LaAsO4 (space group I41/amd); r²SCAN; bulk over shear modulus 3.17; longitudinal sound speed 5.70 km/s; transverse sound speed 2.69 km/s; mean sound speed 3.02 km/s; Debye temperature 365 K; minimum lattice thermal conductivity 1.0 W/(m K)
monoclinic CdKCsI4 (space group #11); r2SCAN+rVV10; mean Bader charge (Cs) 0.84 e; mean Bader charge (K) 0.84 e; mean Bader charge (Cd) 0.79 e; mean Bader charge (I) -0.62 e
monoclinic Al7Ag4Ba3 (space group #12); r²SCAN; calculated band gap 0.00 eV
orthorhombic SnGa5Zn2 (space group #71); r²SCAN; nearest neighbours (Zn–Ga) 2.54 Å; nearest neighbours (Zn–Sn) 2.95 Å
monoclinic Sc4CSeS2 (space group #10); r²SCAN; states at the Fermi level 0.33 per eV per atom
orthorhombic Sn2CuBa (space group #65); r²SCAN; states at the Fermi level per eV per atom of its element (Ba 5d) 0.49; states at the Fermi level per eV per atom of its element (Cu 3d) 0.14; states at the Fermi level per eV per atom of its element (Sn 5s) 0.047; states at the Fermi level per eV per atom of its element (Sn 5p) 0.47
tetragonal AlZn4Ba5 (space group #123); r²SCAN; electrons per atom (filled shells, Ba 5p) 6.0; band centre from the Fermi level (filled shells, Ba 5p) -14.05 eV; electrons per atom (filled shells, Zn 3d) 10; band centre from the Fermi level (filled shells, Zn 3d) -7.24 eV; electrons per atom (filled shells, Al 3p) 2.7; band centre from the Fermi level (filled shells, Al 3p) -0.91 eV
tetragonal ZnAg2Pd (space group #123); r²SCAN; absorption of a small sphere in water (400 to 700 nm) 22 μm²/μm³; absorption of a small sphere in water (700 to 1350 nm) 3.9 μm²/μm³
tetragonal Al2AsP (space group #122); r²SCAN; formation energy -0.68 eV per atom
monoclinic Sr6P2NCl3 (space group #12); r2SCAN+rVV10; electron effective mass 0.55 electron masses
trigonal AgNiSb2 (space group #164); r²SCAN; permittivity at 633 nm (ε1) -8.9; permittivity at 633 nm (ε2) 24
TaGaAl2 (space group I4/mmm); r²SCAN; nearest neighbours (Al–Al) 2.70 Å; nearest neighbours (Ta–Ga) 2.70 Å
monoclinic Sn2CuCa2 (space group #12); r²SCAN; mean Bader charge (Ca) 1.37 e; mean Bader charge (Cu) -0.55 e; mean Bader charge (Sn) -1.09 e
Sr3Mg7Pd4 (space group C2/m); r²SCAN; colour CIELAB (L*) 88; colour CIELAB (a*) -1; colour CIELAB (b*) 10; colour CIELAB (C*) 10
tetragonal Ru4Mg17La2 (space group #121); r²SCAN; nearest neighbours (La–Ru) 2.46 Å; nearest neighbours (Mg–Ru) 2.73 Å; nearest neighbours (Mg–Mg) 2.91 Å
orthorhombic Ni2YCaSi4 (space group #38); r²SCAN; reflectance (450 nm) 42 %; reflectance (550 nm) 43 %; reflectance (633 nm) 42 %; reflectance (650 nm) 41 %